First-principles data

When C14H14N4O4 (P-1, no. 2) (under an applied pressure of 2 GPa) is calculated with GW (G0W0@PBE), the calculated E_gap is 3.9 eV. We ran r2SCAN+rVV10 on Sr4IrAg3 (R-3m) and found that its calculated E_gap is 0.0 eV. We ran DFT-HSE06 on ZrCoSi (Pnma, no. 62) (biaxially strained by +2.4% in the (010) plane) and found that its calculated E_gap is 0.0 eV. When C4H5N3O2 (P1, no. 1) (uniaxial strain ∥ [100]: -1.5%) is calculated with rMS-RPBEl, the calculated E_gap is 2.6 eV. We ran r2SCAN50 on C10H12O8 (P-1, no. 2) (under an applied pressure of 4 GPa) and found that its calculated E_gap is 7.6 eV. When BaSi4O9 (C2) (on the lattice of PbSi4O9) is calculated with DFT-HSE06, the calculated E_gap is 6.5 eV. We ran DFT-r2SCAN on Ag2GaAsSe4 (I-4, no. 82) and found that its calculated E_gap is 1.0 eV. We ran AM05 on InScN2 (P-3m1) (P-3m1 order with 50% unlike pairs) and found that its calculated E_gap is 1.1 eV.